{"compound": "(110) CuBr", "system": "reaction Cu(PMe3)* + Br* → Cu vacancy + CuBr(PMe3)(g) at a top Cu atom (originally bonded to 3 Br), surface unit cell of 1.78 nm²", "method": "r2SCAN+rVV10", "remark": "not checked against measurements; the whole slab distorted, so it may not be the real surface", "desorption energy of the volatile etch product [eV]": 1.83}
{"compound": "α-AlF3(01-12) at its sixfold-coordinated site", "system": "reaction Al(PEt3)* + 3 F* → Al vacancy + AlF3(PEt3)(g) at a top Al atom (originally bonded to 6 F), surface unit cell of 1.92 nm²", "method": "r2SCAN+rVV10", "remark": "not checked against measurements; a state may be metastable", "desorption energy of the volatile etch product [eV]": 5.98}
{"compound": "(001) SnF4", "system": "reaction Sn(CH3CN)2* + 4 F* → Sn vacancy + SnF4(CH3CN)2(g) at a top Sn atom (originally bonded to 6 F), surface unit cell of 1.65 nm²", "method": "ωB97M-V//r2SCAN+rVV10", "remark": "not checked against measurements; a state may be metastable", "desorption energy of the volatile etch product [eV]": 4.61}
{"compound": "InF3(01-12)", "system": "reaction In(tfac)* + 2 F* → In vacancy + InF2(tfac)(g) (tfac = trifluoroacetylacetonate) at a top In atom (originally bonded to 6 F), 1.17 nm² cell", "method": "HSE06-D3(BJ)//r2SCAN+rVV10", "remark": "not checked against measurements", "desorption energy of the volatile etch product [eV]": 4.43}
{"compound": "ZrF4 (β polymorph), (-111) surface", "system": "reaction Zr(NMe2)4* → Zr vacancy + Zr(NMe2)4(g) at a top Zr atom (originally bonded to 6 F), surface unit cell of 1.80 nm²", "method": "HSE06-D3(BJ)//r2SCAN+rVV10", "remark": "not checked against measurements; a state may be metastable", "desorption energy of the volatile etch product [eV]": 2.76}
{"compound": "fluorinated (0001)-oriented alpha-phase Al2O3, fluorine areal density 15.3×10¹⁴ cm⁻²", "system": "reaction Al(PEt3)2* + 3 F* → Al vacancy + AlF3(PEt3)2(g) at a top Al atom (originally bonded to 3 O and 3 F), surface unit cell of 1.37 nm²", "method": "ωB97M-V//r2SCAN+rVV10", "remark": "not checked against measurements; a state may be metastable", "desorption energy of the volatile etch product [eV]": 2.96}
{"compound": "adatom on Ni(111)", "system": "reaction Ni(tfac)* → Ni(tfac)(g) (tfac = trifluoroacetylacetonate) at the added Ni atom (originally bonded to 3 Ni), surface unit cell of 1.30 nm²", "method": "r2SCAN+rVV10", "remark": "not checked against measurements", "desorption energy of the volatile etch product [eV]": 3.31}
{"compound": "fluorinated monoclinic HfO2(-111) surface at a F coverage of 18.3 nm⁻²", "system": "reaction Hf(acac)4* → Hf vacancy + Hf(acac)4(g) at a top Hf atom (originally bonded to 6 F; already out on the surface, 6.3 Å from its lattice site), with surface reconstruction, 1.31 nm² surface cell", "method": "HSE06-D3(BJ)//r2SCAN+rVV10", "remark": "not checked against measurements; a state may be metastable; crowded by its periodic images; the surface has many rebuilt forms, and lower ones may exist; the surface is metastable, as it has a lower form", "desorption energy of the volatile etch product [eV]": 3.86}